crystal; symmetry; case; functional; remark; result
trigonal Pb3P2Se6; P-3; +2% [1-100] uniaxial strain, lateral dimensions fixed; HSE06; -; calculated bandgap 1.31 eV
trigonal CaMn2As2; P-3m1; -; PBEsol+DMFT; not the ground state; "maximum dynamically screened moment of a d shell in the paramagnetic state 2.887 Bohr magnetons; largest instantaneous d-electron local moment 3.214 Bohr magnetons"
TiSSe; I212121; -1% uniaxial strain along [010]; GFN1-xTB (tight binding); doubtful: it relaxed to a cell whose proportions differ from the given one's by over 8%; "m_h* (harmonic average over directions) 3.178 m_e; strain energy per atom 0.093 meV atom⁻¹; stress along the uniaxial loading direction (positive for tension) -0.131 GPa"
Zr5TaSiC3; P3m1; -; PET-OMat-S (machine-learned potential); -; mean atomic volume 16.7 A^3/atom
Ta4Ru5Ag; C2/m; -; r2SCAN; -; N(E) within ~0.2 eV of E_F 0.530 states/eV per atom
Co4RhNi; P-6m2; -; HSE06; without LO-TO splitting; highest-frequency Γ mode without LO–TO splitting 280 1/cm
monoclinic AgZnGaSe3; Cm; +1.5% [010] uniaxial strain, lateral dimensions fixed; HSE06; -; calculated bandgap 1.03 eV
orthorhombic LiPAsN; I2_12_12_1; -; PET-OMat-S (machine-learned potential); -; lowest Γ-point phonon frequency excluding acoustic modes (imaginary reported as negative) -69.33 1/cm